First-principles data

| compound | symmetry | case | measured | functional | remark | result |
|---|---|---|---|---|---|---|
| YNbIr2Sb2 | Pmn21 | (010) surface, 9.0 Å film | - | DFT-r2SCAN | - | surface energy per unit area 1.39 J m-2 |
| (110)-oriented tetragonal TeY₅ surface | P4/mmm | d_slab = 8.0 Å | - | DFT-PBEsol | - | surface energy per unit area 0.93 J m-2 |
| tetragonal AlCoTa₄ | P4/mcc | - | - | DFT-PBEsol | - | formation energy per atom -0.20 eV per atom |
| cubic perovskite BRh₃Sc | - | neutral interstitial Rh, pure-element reservoirs, 35-atom supercell | - | DFT-r2SCAN | doubtful | formation enthalpy 3.30 eV |
| triclinic C₃N₆Y₂ | P-1 | Pd dopant on an Y site, sublattice concentration 1/6 | - | PBEsol+DMFT | - | largest lasting magnetic moment of any d shell in the paramagnetic regime 0.304 μ_B; max. d-shell μ_inst 1.065 μ_B |
| (001)-oriented tetragonal NSc₂Sn₂Ti₂ surface | I4/mmm | d_slab = 22.1 Å | - | DFT-HSE06 | - | N(E) within ~0.2 eV of EF 0.481 states/eV per atom |
| tetragonal Au₃MnPd₁₂ | P4/mmm | - | - | r2SCAN+rVV10 | doubtful | spin polarization P close to the Fermi level -10.41 % |
| chalcopyrite AlCuSe₂ | I-42d | - | band gap = 2.67 eV (chalcopyrite) | DD-RSH-CAM | - | computed width of the largest electronic gap close to EF 2.916 eV; computed gap between the highest occupied and lowest unoccupied levels 2.916 eV |
| trigonal LaNO₂Sc₂ | P-3m1 | - | - | DFT-PBEsol | - | volume 12.5 Å^3/atom |
| Heusler ScPd2Sn | Fm-3m | - | - | DFT-r2SCAN | - | N(E) within ~0.2 eV of EF 0.450 states/eV per atom; average vF 5.301 10⁵ m/s |
| monoclinic Al₂InN₇Sc₄ | Cm | neutral N vacancy defect (site 5 of 7), periodic cell with 42 atoms | - | DFT-HSE06 | - | computed width of the largest electronic gap close to EF 1.635 eV; computed gap between the highest occupied and lowest unoccupied levels 0.000 eV |
| InGaNAs | R3m | (11-20) surface, 3.7 Å film | - | HISS | doubtful: it includes the strain energy of another functional's geometry | surface energy per unit area 0.20 J m-2 |
| rhombohedral GePt₂SiZr₂ | R3m | - | - | DFT-HSE06 | - | volume 19.1 Å^3/atom |
| (10-10)-oriented hexagonal IrRh₂Sc₃Sn₃ surface | P-62m | d_slab = 6.4 Å | - | TM | doubtful: it includes the strain energy of another functional's geometry | surface energy per unit area 1.77 J m-2 |
| EuHg | Pm-3m | (110) surface, 5.4 Å film | - | HISS | doubtful: it includes the strain energy of another functional's geometry | surface energy per unit area 0.55 J m-2 |
| (100)-oriented monoclinic CaPSe₃ surface | P2₁/c | d_slab = 11.3 Å | - | DFT-HSE06 | - | computed smallest valence-to-conduction band gap at the same k-point 3.024 eV |
| C14 TiZn₂ | - | - | a = 5.074, c = 8.227 Å (hexagonal) | DFT-r2SCAN | - | unit-cell parameter a 5.023 Å; c-axis length 8.103 Å |
| hexagonal CuNb₂Zn₃ | P6₃/mmc | neutral Cu vacancy defect, periodic cell with 36 atoms | - | DFT-r2SCAN | doubtful: the result may have an error that comes from the set-up or the analysis | mean radial displacement of the defect's first coordination shell (positive outward) -0.084 Å |
| tetragonal Ba₂FeO₆Ta | P4/mmm | - | - | PBEsol+DMFT | not the ground state | largest lasting magnetic moment of any d shell in the paramagnetic regime 4.648 μ_B; max. d-shell μ_inst 4.683 μ_B |
| monoclinic Bi₃Cl₄SbSe₄ | Cm | - | - | DFT (LDA) | - | conduction-band effective mass 0.25 m_0 |
| monoclinic Cd₄HgS₃Te₂ | Cm | neutral antisite Hg on the Te sublattice (next to 2 Cd and 2 Hg), pure-element reservoirs, 30-atom supercell | - | DFT-HSE06 | - | formation enthalpy 2.09 eV |
| monoclinic Ga₂O₇Si₂ | P2₁/c | - | - | GW (G0W0 from r2SCAN) | - | computed band gap 6.69 eV |
| ZrSiO4 | I41/amd | Bi substituting for Si, 1 in 8 | - | DFT-r2SCAN | - | total spin moment per cell 1 μ_B; largest on-site spin moment 0.174 μ_B |
| monoclinic Al₈GeIr₂ | C2/m | - | - | DFT-PBEsol | - | formation energy per atom -0.46 eV per atom |